First-principles data

| Formula | Space group | System | Method | Remark | E_f [eV/atom] |
|---|---|---|---|---|---|
| TiHfO | P2/c | SL with (m, n) = (2, 2) | r²SCAN | - | -1.93 |
| PbPdSe | Pca21 | - | rMS-RPBEl | doubtful: it includes the strain energy of another functional's geometry | -0.30 |
| Mo3NbTi2 | C2/m | - | PBEsol | - | -0.09 |
| PtIrSi2 | Pmc21 | SL with (m, n) = (1, 1) | LAK | doubtful: it includes the strain energy of another functional's geometry | -0.71 |
| AlAuPt | Cmme | SL with (m, n) = (2, 2) | r²SCAN | - | -0.58 |
| IrRu2Hf3 | P4/mmm | - | WC | doubtful: it includes the strain energy of another functional's geometry | -0.79 |
| Pd2Zr2Hf2AgMg | P4mm | SL with (m, n) = (3, 3) | PET-MAD-S 1.6 (machine-learned potential) | - | -0.38 |
| VTiB2 | Pmc21 | SL with (m, n) = (1, 1) | RPA@r²SCAN | - | -0.84 |
| MgSr3Se2S2 | P4mm | SL with (m, n) = (2, 2) | r²SCAN | - | -2.09 |
| PtNiTiSc3 | Pmma | SL with (m, n) = (2, 2) | r²SCAN | - | -0.55 |
| ordered Si0.5Ge0.5SSe | C2/m | SL with (m, n) = (2, 2) | rev-vdW-DF2 | - | -0.41 |
| Ag2YLa | Fm-3m | - | HSE06 | doubtful: it includes the strain energy of another functional's geometry | -0.30 |
| ZnSr3 | P4/mmm | - | r²SCAN | - | -0.08 |
| antifluorite Mg2C | - | - | PBEsol | - | 0.23 |
| PdPt2NiSiGe | P3m1 | 2 + 2 superlattice | BEEF-vdW | doubtful: it includes the strain energy of another functional's geometry | -0.42 |
| Zn3GaTi2 | R-3m | - | PBEsol | - | -0.28 |
| Cu2LaCaSi2Ge2 | Amm2 | SL with (m, n) = (1, 1) | HSE06 | - | -0.51 |
| ZnRu2V | P4/mmm | - | r²SCAN | - | -0.30 |
| CeSeCl | P4/nmm | - | SevenNet-l3i5 (machine-learned potential) | - | -1.98 |
| CuFeNb4 | P4/nbm | SL with (m, n) = (1, 1) | MS-PBEl | doubtful: it includes the strain energy of another functional's geometry | 0.01 |
| Pt2NiCo | Pmmm | SL with (m, n) = (1, 1) | PET-OMat-S (machine-learned potential) | - | -0.10 |
| Pd2CuNiIn4Bi2 | P3m1 | 1 + 1 superlattice | PBEsol | - | -0.15 |
| Ir4Ta2ScYSb4 | Pm | SL with (m, n) = (1, 1) | vdW-DF-C09 | doubtful: it includes the strain energy of another functional's geometry | -0.65 |
| CdMgBeSSe2 | Pmm2 | SL with (m, n) = (1, 1) | PET-OMat-S (machine-learned potential) | - | -0.86 |
| ordered In0.5Ga0.5P0.5Sb0.5 | P2221 | - | SevenNet-0 (machine-learned potential) | - | -0.16 |
| Co2PtCuO4 | P2/m | SL with (m, n) = (1, 1) | PBEsol | - | -0.93 |
| ordered Y2CSe0.5S0.5 | R3m | SL with (m, n) = (2, 2) | PBEsol | - | -1.23 |
| Zn2Cd2S2SeTe | C2 | 1 + 1 superlattice | PBEsol | - | -0.58 |
| Y2SrSe4 | P2/m | - | HSE06 | - | -2.21 |
| BiCsS2 | R3m | - | r²SCAN | - | -0.91 |
| SnNiGd | P63/mmc | - | PBEsol | - | -0.65 |
| PdCuHf2 | P21/m | SL with (m, n) = (2, 2) | r²SCAN | - | -0.42 |